Computed values

Crystal	Space group	System	Functional	Remark	Result
Si0.5Ge0.5(100)(2×1) surface with one chlorine atom bonded to each end of every dimer	-	C atom (in C2H4; bonded to 2 H and C, and to Si of the surface) of reacted C2H4 (inserted into a surface Ge-Si bond), adsorbed at an areal density of 0.82/nm²	PBEsol ΔSCF on r2SCAN+rVV10 geometries	one random arrangement of the alloy; other products may be lower	C 1s BE (vs. E_vac of the adsorbate-free surface, one-point calibration to experiment) 289.66 eV
MgZnO2	Pmc21	As on Mg's site, an ordered alloy	DFT-HSE06	the host's gap may be too narrow	(+3/+1) level relative to the valence band maximum 1.98 eV; (+3/+1) level's depth below the conduction band minimum 1.88 eV
perovskite BaTiO3 with 1 Bi for Ba and 1 Na for Ba in 8 formula units	-	lowest arrangement found, stress-free, space group P4mm	DFT (LDA)	not checked against measurements; functionals give different space groups	calculated band-gap energy 1.84 eV
F diffusion along the Σ11 (113)[1-10] symmetric tilt grain boundary in bcc Mo	-	-	RPBE	the same calculation in r2SCAN missed its lab check	Em of interstitial F along [1-10] 0.32 eV; Em of interstitial F along [33-2] 2.33 eV
reaction Al(N(CH3)2)(CH3)2* → Al(N(CH3)2)(CH3)* + CH3* on Al-terminated D023-ZrAl3(110)	-	-	rev-vdW-DF2	this method missed its lab check; no saddle, as the path falls straight to the products; the top lies below the separated reactants or products	proposed-path barrier height above the adsorbed initial state -0.05 eV; peak energy of the proposed reaction pathway with respect to the gaseous reactant -2.04 eV
S3SeZn4	P-43m	B(i) defect, atomically ordered alloy	DD-RSH-CAM	-	shortest B–S separation, defect charge +3 1.83 angstrom; shortest B–S separation, defect charge +1 1.65 angstrom; shortest B–S separation, defect charge 0 1.72 angstrom; shortest B–S separation, defect charge -1 1.80 angstrom
rhombohedral BaO3Ti	-	Se(O) defect	r2SCAN with HSE06 band edges	the host's gap is unsure	(+4/+2) level relative to the valence band maximum 1.28 eV; (+4/+2) level's depth below the conduction band minimum 2.67 eV; (+2/0) level relative to the valence band maximum 1.58 eV; (+2/0) level's depth below the conduction band minimum 2.38 eV
amorphous In-Ga-Zn oxide (In:Ga:Zn = 3:2:1)	-	In atom (neighbours O at 2.06, 2.06, 2.14, 2.25 and 2.26 Å; nearest metal Ga at 2.89 Å; 2.01 Å from the defect) at an O vacancy with one H 3.4 Å away (charge 0; as H on metal; the missing O was bonded to 2 In and 2 Ga; the metals nearest to the vacant site are Ga at 1.9 Å, In at 2.0 Å, Zn at 2.2 Å, Ga at 2.9 Å and Zn at 3.7 Å)	HSE06 on r2SCAN geometries	a learned potential made the glass; this form is never the stable one in HSE06	s-projected atomic spin population (PAW sphere) 0.014 electrons; p contribution to the atom's net spin in its projector augmented-wave (PAW) sphere 0.013 electrons; local d spin magnetization in the PAW sphere 0.009 electrons